Simulation summary

Compound	Space group	Case	Theory	Nearest-neighbor N–Mg distance (6 Mg atoms) [Å]	N–Mg bond-stretching stiffness for each of the 6 Mg atoms closest to N [eV/Å²]
MgO	Fm-3m	N on O's site, neutral, 1 unpaired electron	HSE06	2.13	2.8